{"compound": "amorphous oxide with a metal composition of In:Ga:Zn = 1:4:1", "system": "O atom (bonded to 1 In, 1 Ga and 1 Zn; 3.31 Å from the defect) at an O vacancy holding one H (charge +1; as H on metal; the missing O was bonded to 1 In, 1 Ga and 1 Zn; nearest metals Ga at 1.9 Å, In at 2.2 Å, Zn at 2.2 Å, Ga at 3.4 Å and Ga at 3.6 Å)", "method": "HSE06 on r²SCAN geometries", "remark": "such values missed their lab check; a learned potential made the glass", "C_Q (e²qQ/h) of ¹⁷O [MHz]": 6.31}
{"compound": "β-Si₃N₄", "system": "Mg_{Si}-B_{Si} complex, charge -2, spin 1/2, about Cs symmetry, nucleus: Si with 4 N at 1.72 to 1.74 Å, 3.36 Å from the atom with the most spin, mean of 2 alike", "method": "PBEsol on HSE06 geometries", "Voronoi spin population of the atom [electrons]": 0.001}
{"compound": "amorphous oxide with a metal composition of In:Ga:Zn = 2:3:1", "system": "Ga atom (bonded to 4 O; 2.43 Å from the defect) at an O vacancy holding two H (charge +2; as one H on metal and a hydroxyl; the missing O was bonded to 1 In, 2 Ga and 1 Zn; nearest metals Ga at 1.8 Å, Ga at 2.3 Å, In at 2.4 Å, Zn at 2.8 Å and Ga at 3.4 Å)", "method": "HSE06 on r²SCAN geometries", "remark": "such values missed their lab check; a learned potential made the glass", "⁷¹Ga quadrupolar coupling constant C_Q [MHz]": 16.8}
{"compound": "cubic InP", "space_group": "F4̄3m, cubic", "system": "P_{In}-Mg_{In} complex, most stable geometry for each charge state", "method": "DD-r²SCAN", "ΔV_rel (q = +1, E_F = E_V) [Å3]": -17.7, "relaxation volume in charge state +1 with the Fermi level at the conduction band minimum [Å3]": -3.6, "lowest (most negative or least positive) strain derivative of the formation energy among defect orientations, (001) biaxial tension, charge state +1, Fermi level at the valence band maximum [meV/%]": 60, "(dE_f/dε_∥)_max over orientations, (001) biaxial strain, tension positive, q = +1, E_F = E_VBM [meV/%]": 77, "strain derivative of the defect formation energy for uniaxial stress along [110] (tensile strain positive), charge state +1, E_F at the VBM, minimum over defect orientations [meV/%]": 26, "max. dE_f/dε over orientations (uniaxial stress ∥ [110], tensile ε > 0, q = +1, E_F = E_VBM) [meV/%]": 38}
{"compound": "α-cristobalite SiO2(101) with 4.9 single silanols per nm²", "system": "band of the torsion of CH3 bonded to N (mixed with the skeletal bend at Hf bonded to three N and two O; rock of CH3 bonded to N; 2 modes per cell) at the reacting site after the step B-O-H* + Hf(NMe2)4 → B-O-Hf(NMe2)3* + HNMe2 (earlier: BCl3 binds at O-H and loses Cl as HCl, then H2O replaces the grafted group's Cl with OH, releasing HCl (twice)), 1.6 nm² cell", "method": "r²SCAN+rVV10", "remark": "such values missed their lab check in r2SCAN+rVV10; the product may have lower forms; less sure, as it couples to atoms that were held", "ν̃_harm of the band's lowest-wavenumber component [cm⁻¹]": 329, "maximum harmonic wavenumber among the band's modes [cm⁻¹]": 339}
{"compound": "C54-TiSi₂(111) surface step Si₂H₆(a) → SiH₃SiH₂(a) + H(a) (Si-terminated, 1.7 C₆H₆/nm² preadsorbed)", "system": "1.82 nm² surface supercell", "method": "rev-vdW-DF2", "remark": "not checked against measurements; an adsorbed state may be short-lived; it may split as it lands", "reaction energy E_rxn, non-interacting separate adsorbates [eV]": -0.25}
{"compound": "wurtzite AlN", "system": "Ca_{Al}-Ca_{Al} complex, charge -1, spin 1/2, about Cs symmetry, nucleus: N with 2 Al at 1.84 Å and 2 Ca at 2.21 to 2.27 Å, with the most spin", "method": "r²SCAN on HSE06 geometries", "C_Q(¹⁴N) [MHz]": 5.64, "Voronoi spin population of the atom [electrons]": 0.734}
{"compound": "wurtzite GaN", "space_group": "P6₃mc, hexagonal", "system": "Fe_{Ga}-F_{N} complex, charge +2, spin 5/2, about Cs symmetry, nucleus: Ga with 4 N at 1.93 to 1.97 Å, 3.1 Å from the atom with the most spin, mean of 2 alike", "method": "DD-PBE0 on HSE06 geometries", "remark": "the isotropic part lacks core polarization", "Fermi contact term for ⁶⁹Ga [MHz]": 4.97, "⁶⁹Ga anisotropic hyperfine parameter b (A∥ = a + 2b) [MHz]": 1.22}
{"compound": "the aqueous cleavage of the Ti-N bond of TiF3-NHTi(OH)3 (a cluster model of the oxidised surface of a nitride of Ti) by H3PO4", "system": "3 further explicit waters, etchant at 1 mol/L, a path on which the metal first binds the new group", "method": "LC-ωPBE-D3(BJ)/SMD//B3LYP-D4", "remark": "this method missed its lab check; rough, as its top isn't a saddle; the metal has fewer neighbors than in many solids, so may react far more easily than its film; the metal may hold too few waters; ωB97M-V's barriers on metals are below measured ones; forms with a further bridge, which can be much lower, were left out", "Gibbs energy of activation at 25 °C taken as the largest increase from the reactants or any preceding minimum [kJ/mol]": 45.3, "log10 of the Eyring rate constant per bond (s⁻¹) at 25 °C and 1 M etchant": 4.8}
{"compound": "shorted metal-ferroelectric-metal structure of Pca2_1 Hf₀.₅Zr₀.₅O₂(001) with Ti(0001) as top and bottom electrodes", "system": "8 cation layers, ordered alloy, hcp Ti strained to match the film, abrupt interfaces, single domain, polarization referenced to cubic fluorite", "method": "PBEsol on r²SCAN+rVV10 geometries", "remark": "not checked against measurements; the film became distorted at an interface", "normal component of the electric field within the film (negative if directed against the polarisation) [MV/cm]": -2.7}
{"compound": "TaBr₅* → TaBr₄* + Br* step on Si-terminated TaSi₂(101̄2) at a CH₃ precoverage of 6.5 nm⁻²", "system": "1.53 nm² surface supercell", "method": "harmonic transition-state theory on r²SCAN+rVV10//rev-vdW-DF2", "remark": "the same calculation in rev-vdW-DF2 missed its lab check on clean surfaces' barriers; the saddle has no imaginary mode on a rigid slab; the surface itself rearranges; the layer rearranges into a higher form than its reference, and a lower one may exist; getting through the layer probably has a higher barrier; may be too fast, as any rise to the separated fragments isn't counted", "base-10 logarithm of the reaction probability per incident gas molecule at 300 °C, if not blocked by the layer": -2.8}
{"compound": "aqueous conversion of [Zn(C5H7NO4)(H2O)4] (octahedral, singlet, ligand bound by 1 amine N and 1 carboxyl O) to [Zn(C5H7NO4)(H2O)3] (trigonal bipyramidal, singlet, ligand bound by 1 amine N and 1 carboxyl O)", "system": "balanced by liquid water; ligand, in any protonation state: L-glutamate", "method": "ωB97M-V/SMD//B3LYP-D4 with 12 explicit outer waters and a learned potential's vibrations", "remark": "not checked against measurements; unsure by about 10 kJ/mol", "ΔG⦵ at 25 °C [kJ/mol]": 5.0}